{"compound": "Nb-substituted perovskite KTaO3 (4 Nb on Ta sites per 8 formula units)", "system": "one quasi-random cell, stress-free, space group Cc", "method": "r2SCAN+rVV10", "remark": "not checked against measurements", "ECN of Ta": 5.9, "max. Ta displacement from ideal site [Å]": 0.09, "average distance from Nb to its bonded neighbors [Å]": 1.977, "shortest bond distance involving niobium [Å]": 1.893, "ECN of Nb": 5.6, "max. Nb displacement from ideal site [Å]": 0.14}